Calculated properties

VAu4 (space group I4/m) / DFT-r2SCAN / elastic shear modulus: 40 GPa / modulus of elasticity in tension: 110 GPa
cubic Ga1 O1 Sc3 (space group Pm-3m) / DFT-r2SCAN / elastic shear modulus: 74 GPa / modulus of elasticity in tension: 182 GPa
monoclinic Mn1 Ni2 Te3 (space group P21/m) / DFT-r2SCAN / elastic shear modulus: 12 GPa / modulus of elasticity in tension: 30 GPa
monoclinic Cu2 Er1 Sc1 Te4 (space group P2/m) / r²SCAN+rVV10 / elastic shear modulus: 27 GPa / modulus of elasticity in tension: 68 GPa
monoclinic La1 Mn1 O6 Sb1 Sr1 (space group Pc) / r²SCAN+U / elastic shear modulus: 64 GPa / modulus of elasticity in tension: 167 GPa
orthorhombic Ca3 Pt2 Zn1 (space group Pnma) / DFT-r2SCAN / elastic shear modulus: 20 GPa / modulus of elasticity in tension: 54 GPa
orthorhombic Li2 O3 Ta1 (space group Immm) / r²SCAN+rVV10 / elastic shear modulus: 110 GPa / modulus of elasticity in tension: 269 GPa
monoclinic Al2 Ga2 O8 Ti1 (space group C2/m) / DFT-r2SCAN / elastic shear modulus: 93 GPa / modulus of elasticity in tension: 237 GPa
tetragonal Al47 Ca1 Sc16 (space group I4/mmm) / DFT-r2SCAN / elastic shear modulus: 74 GPa / modulus of elasticity in tension: 175 GPa
monoclinic C3 Hf2 Mo2 (space group C2/m) / DFT-r2SCAN / elastic shear modulus: 129 GPa / modulus of elasticity in tension: 325 GPa
monoclinic Ag1 La3 Sn3 (space group C2/m) / DFT-r2SCAN / elastic shear modulus: 34 GPa / modulus of elasticity in tension: 85 GPa
6H hexagonal perovskite Ba3SrTa2O9 / DFT-r2SCAN / elastic shear modulus: 39 GPa / modulus of elasticity in tension: 102 GPa